First-principles data

With r2SCAN+rVV10, we obtain for a C atom (bonded to 3 H and B, and to Ti of the surface; one of 2 alike) of intact adsorbed BMe3 on TiSi$_{2}$(001) (Strukturbericht C54, clean surface) (coverage 0.64 per nm²) (remark: the thin slab distorts; the surface is metastable, as it has a lower form; a bond of the surface opens) a distance from C to its nearest bonded H neighbour of 1.10 Å, a C-H bond length (max) of 1.12 Å, a bond distance R(C–B) of 1.63 Å, an interatomic distance of the C-Ti bond (adsorbate to substrate) of 2.68 Å and a vertical distance above the highest heavy atom of the adsorbate-free surface of 2.4 Å.